formula, symmetry, case, method, remark, result
an O vacancy holding one H in amorphous Ga-Zn oxide (Ga:Zn = 1:1), -, "Fermi level at the conduction band minimum, against ½O2 and ½H2", HISS, a learned potential made the glass; not checked against measurements, site-to-site standard deviation of the formation energy in charge state +1 0.41 eV
ferroelectric Pca2_1 ZrO₂(001) film sandwiched between Re(0001) electrodes under short-circuit conditions, -, "8 cation layers thick, hcp Re strained to match the film, abrupt interfaces, single domain, polarization relative to cubic fluorite", r2SCAN+rVV10, not checked against measurements, lower principal value of the electrode's lattice-mismatch strain when fitted to the film (positive if stretched) -4.4 %; major principal strain imposed on the electrode to fit the film (positive in tension) 6.0 %
clean W(110), -, "reaction MoCl5 → MoCl4* + Cl* at a full inhibitor layer of isopropanol (bound by iPrOH → C3H7O* + ½ H2; 4.0 per nm²), less one molecule per cell,, 1.48 nm² supercell", r2SCAN+rVV10, "not checked against measurements; from a constrained structure, not a true saddle; the inhibitors move aside, over an unknown barrier", "transition-state energy referenced to the reactants at infinite separation -5.75 eV; change in transition-state energy on inhibition, inhibited minus uninhibited, most favourable site on each surface 1.00 eV"
clean (0001)-oriented α-Al₂O₃ surface, -, "C atom (bonded to H, O and 2 C) of intact adsorbed AlMe2(OiPr), surface coverage 0.73 nm⁻²", HSE06 ΔSCF on r2SCAN+rVV10 geometries, "not checked against measurements; at best metastable, as a reacted form is lower", "C 1s CLS (zero at C attached to H, O and 2 C in gas-phase Me2AlOiPr) 0.15 eV"
"AlN(0001), with NH2 on three in four of the top Al atoms and NH3 on the rest", -, "3-hexyne adsorbed, 1.00 nm² cell", HSE06-D3(BJ)//r2SCAN+rVV10, not checked against measurements; the polar slab has an unscreened field, molecular adsorption energy (negative if bound) -0.55 eV
a-InGaZnO₄ at a low density of 5.53 g/cm³, -, "Ga atom (bonded to 4 O at 1.83 Å), melt-quench model no. 8, without defects", HSE06 on r2SCAN geometries, such values missed their lab check; a learned potential made the glass, C_Q (e²qQ/h) of ⁷¹Ga -12.5 MHz
dimerized Si(100)-(2×1) with one terminal Si-H bond per dimer atom, -, "etch step (*Si)2(*SiH)SiBr + H2O(g) → (*Si)2SiBr(OH) + *SiH2 (H2O breaking the Si-Si dimer bond), 1.18 nm² surface cell", transition-state theory on RPBE//r2SCAN+rVV10, r2SCAN+rVV10 missed its lab check on barriers, "base-10 logarithm of the reaction rate in s⁻¹ per unoccupied site, starting from the gaseous reactant at 1 Torr and 25 °C -27.8; base-10 logarithm of the reaction rate in s⁻¹ per unoccupied site, starting from the gaseous reactant at 1 Torr and 250 °C -14.9; base-10 logarithm of the reaction rate in s⁻¹ per unoccupied site, starting from the gaseous reactant at 1 Torr and 600 °C -7.9"
hexagonal TaSi₂, P6₂22, "randomly placed Ta atoms on Si sites, 12.2 defects per 100 lattice sites, i.e. 18% of the Si sublattice", GGA-PBEsol, -, d_min(Ta–Ta) 2.62 Å; closest Ta···Si contact 2.52 Å; d_min(Si–Si) 2.48 Å
"reaction SiH₂(OH)-SiH₃ + H2O (Si-Si cleavage, aqueous, Si cluster model)", -, "associative reaction in pure water with 3 more waters included explicitly, alternative to the lowest route found", LC-ωPBE-D3(BJ)/SMD//B3LYP-D4, this method missed its lab check, Gibbs energy of activation at 25 °C taken as the largest increase from the reactants or any preceding minimum 122.3 kJ/mol
gaseous Ga(OSiH3), -, name: (siloxo)gallium, r2SCAN-D4//ωB97X-D3(BJ), not checked against measurements, ionization energy without geometry relaxation 9.86 eV; adiabatic ionization potential 9.50 eV
(111)-oriented TiN with O on every N site of the next growth layer and H attached to one of every three such O atoms, -, "O atom (bonded to O, and to Ti of the surface; accepting an H bond from O; one of 2 alike) of intact adsorbed O3, surface coverage 1.08 nm⁻²", RPBE ΔSCF on r2SCAN+rVV10 geometries, "its lab check passed, but had no case like this; an idealized termination; at best metastable, as a reacted form is lower; a bond of the surface opens", O 1s XPS peak position on a Fermi-referenced binding-energy scale calibrated with one measured line 531.23 eV
a-SiO₂ carrying 1.4 free OH nm⁻², -, "reaction Si* + H(Me2amd)(g) → Si(Me2amd)* + H* (on O) (Me2amd = N,N'-dimethylacetamidinate) at a top Si atom (originally bonded to 4 O), 1.45 nm² surface cell", ωB97M-V//r2SCAN+rVV10, "not checked against measurements; a state may be metastable; one patch of a glass that a learned potential made; the site is in a strained three-membered ring; the surface is metastable, as it has a lower form", energy of reaction for ligand uptake -1.57 eV
Cu, Fm-3m, "randomly placed Si atoms on Cu sites, 5.8 per 100 lattice sites", r2SCAN on PBEsol geometries, -, approximate relative contribution of copper to the PDOS at EF 96 %; approximate relative contribution of silicon to the PDOS at EF 4 %
"one Cr atom on free-standing monolayer 1T-ZrS2 with two S vacancies, one in each face and as close as they can be", -, where it lands, r2SCAN+rVV10, the spin state depends on the k-mesh, Cr magnetic moment (Hirshfeld) 4.18 μ_B; N↑ − N↓ 4 μ_B
Co monomer on a monolayer of Pd strained pseudomorphically to Mo(110), -, -, r2SCAN+rVV10, the added element's arrangement is assumed, "nearest Pd neighbor distance in the transition-state geometry of the most favorable hop 2.44 Å; adatom z coordinate at the saddle point of the easiest hop, with the clean surface's topmost atom at z = 0 1.97 Å; Bader partial charge at the lowest-barrier hop's transition state 0.25 e; Hirshfeld spin moment (absolute value) of the diffusing adatom at the top of the lowest hopping barrier 2.33 μ_B"
gas-phase dissociative ionization e⁻ + GeCpCl3 → GeCpCl2⁺ + Cl + 2 e⁻, -, -, ωB97M-V//ωB97X-D3(BJ), not checked against measurements, 0 K thermochemical threshold energy 11.05 eV